| Formula | Space group | Functional | net magnetization [T] | Electron spin polarisation at εF [%] |
|---|---|---|---|---|
| trigonal CuIrTeO₆ | No. 163 | r2SCAN | 0.23 | -100 |